HSE06 gives Ca2 Fe1 Ni1 O6 (space group C2/m) a calculated band gap of 0.0 eV.

r2SCAN gives N2 Sc1 Ta1 (space group R3m) an average Sc Bader charge of 1.79 e, an average Ta Bader charge of 1.80 e and an average N Bader charge of -1.79 e.

r2SCAN predicts that Co2 La6 Ru1 (space group C2/m) has a mean La Bader volume of 30.0 Å^3, a mean Co Bader volume of 26.0 Å^3 and a mean Ru Bader volume of 29.8 Å^3.

r2SCAN predicts that Al1 Mg2 Zn1 (space group Amm2) has an ε″ (interband, 3 eV) of 8.1 and an ε″ (interband, 5 eV) of 1.5.

r²SCAN+rVV10 shifted to the HSE06 gap gives Br9 Cs3 Er2 (space group R-3c) a n_o(589 nm) of 1.85 and a n_c(589 nm) of 1.83.

r2SCAN predicts that Al1 Rh2 Zr2 (space group Immm) has a principal EFG component V_zz at the Al site of 3.99 ×10²¹ V/m², an asymmetry parameter η of the Al EFG tensor of 0.72, a modulus of the aluminum nuclear quadrupole coupling e²Qq/h of 14.2 MHz and a highest Al NQR frequency of 3.92 MHz.

r2SCAN predicts that YPtAuGa2 (space group P4/nmm) has an elastic shear modulus of 28.7 GPa, a Young's modulus E of 79.9 GPa, a Poisson's ratio σ of 0.39, a density ρ of 10.8 g/cm^3, a bulk modulus of 124 GPa and a universal anisotropy of 0.25.

r²SCAN+U predicts that Ac1 Cs1 Mo2 O7 (space group P4/mmm) has a mean Cs Bader volume of 34.3 Å^3, a mean Ac Bader volume of 19.0 Å^3, a mean Mo Bader volume of 9.8 Å^3 and a mean O Bader volume of 14.0 Å^3.